Computed values

Mo6MnFeAl4 in I4mm / GGA-PBEsol / net magnetization 0.06 μ_B/atom
EuO in Fm-3m, (110) surface, 8.8 Å film / r²SCAN / net magnetization 3.50 μ_B/atom
CoHfSi in F$\bar{4}$3m, (110) surface plane, t$_{film}$ = 8.1 Å / GGA-PBEsol / net magnetization 0.00 μ_B/atom
TiPS$_3$ in R$\bar{3}$, freestanding sheet, 1L / optB86b-vdW (remark: doubtful) / net magnetization 0.14 μ_B/atom
Mn$_3$CrTe$_4$ in P$\bar{3}$m1, (10$\bar{1}$0) surface plane, t$_{film}$ = 3.6 Å / GGA-PBEsol (remark: not the ground state; doubtful) / net magnetization 1.96 μ_B/atom
bcc Fe, (111) surface plane, t$_{film}$ = 7.2 Å / WC / net magnetization 2.27 μ_B/atom
Co$_2$Ru in P$\bar{3}$m1, (0001) surface plane, t$_{film}$ = 6.2 Å / DFT-LDA / net magnetization 0.83 μ_B/atom
alpha-MoCl$_3$ / GGA-PBEsol / net magnetization 0.25 μ_B/atom
VNbTi$_2$O$_8$ in C222 / r2SCAN+rVV10 / net magnetization 0.17 μ_B/atom
PtNi in P$\bar{6}$m2, (11$\bar{2}$0) surface plane, t$_{film}$ = 6.7 Å / r²SCAN / net magnetization 0.65 μ_B/atom
CoFe$_4$ in I4/mmm, (001) surface plane, t$_{film}$ = 21.4 Å / AM05 / net magnetization 2.44 μ_B/atom
Ni$_2$WTi in P4/mmm, (110) surface plane, t$_{film}$ = 7.5 Å / GGA-PBEsol / net magnetization 0.00 μ_B/atom
MoFeSi$_2$ in P2$_1$, (001) surface plane, t$_{film}$ = 14.0 Å / r²SCAN / net magnetization 0.55 μ_B/atom
CuAgCo$_2$ in Cm / GGA-PBEsol / net magnetization 0.80 μ_B/atom
fcc Co / GGA-PBE / net magnetization 1.66 μ_B/atom [measured: saturation moment per atom 1.7 μB (close-packed cubic)]
TiCoCu2 in Pmmm, (110) surface, 8.7 Å film / GGA-PBEsol (remark: doubtful) / net magnetization 0.05 μ_B/atom
MnCoNi2 in Pmmm, (110) surface, 8.3 Å film / PW91 / net magnetization 1.65 μ_B/atom
RuMnO$_3$ in R3c / HSE (remark: doubtful) / net magnetization 0.60 μ_B/atom
Al$_2$FeMnF$_{10}$ in C2/m / HSE / net magnetization 0.64 μ_B/atom
Cu$_2$CdMgO$_4$ in Pm / r²SCAN / net magnetization 0.24 μ_B/atom
CoAg in P-6m2, (11-20) surface, 9.3 Å film / GGA-PBEsol (remark: doubtful) / net magnetization 0.90 μ_B/atom
CoNiCu in Imm2, (010) surface, 7.2 Å film / GGA-PBE / net magnetization 0.80 μ_B/atom
NbMn, (010) film, about 11 Å thick ({110} on the underlying cubic axes), with V for the outermost Mn / DFT-LDA / net magnetization 0.13 μ_B/atom
MoCrW$_4$N$_6$ in P1 / HSE / net magnetization 0.28 μ_B/atom
CuCrTe2 in P-4m2 / DFT-LDA / net magnetization 0.75 μ_B/atom
L12 FeNi$_3$ in Pm$\bar{3}$m, (111) surface plane, t$_{film}$ = 8.2 Å / GGA-PBE / net magnetization 1.23 μ_B/atom
Fe$_2$CaP$_2$ in I4/mmm, (100) surface plane, t$_{film}$ = 3.8 Å / DFT-LDA / net magnetization 0.53 μ_B/atom
VLi$_6$Br$_4$Cl$_4$ in I4/mmm / GGA-PBEsol / net magnetization 0.20 μ_B/atom
CoMoSi in F$\bar{4}$3m, (110) surface plane, t$_{film}$ = 5.9 Å / GGA-PBE / net magnetization 0.00 μ_B/atom
L10 FeNi in P4/mmm, (101) surface plane, t$_{film}$ = 4.1 Å / GGA-PBE / net magnetization 1.74 μ_B/atom
Mn2V2O7 in C2/m / HSE / net magnetization 0.91 μ_B/atom
hexagonal Gd2O3 in P-3m1 / r²SCAN / net magnetization 2.80 μ_B/atom